DFT results

Li2Fe5S8 [I-4m2] | r²SCAN | largest local moment 3.36 Bohr magnetons | saturation magnetization 0.15 T
EuOs3B2 [P6/mmm] | r²SCAN | E_f -0.21 eV per atom
LiGeBO3 [P-3] | HSE06 | V/N 12.9 Å³ per atom
LiFeScS3 [Cmc2_1] | r2SCAN+rVV10 | maximum spin polarization of the current over all directions 0.0 % | maximal altermagnetic spin-splitting energy 0.00 eV | mean altermagnetic band splitting 0.000 eV | E(lowest non-altermagnetic order) − E(lowest altermagnetic order) -133.1 meV per magnetic atom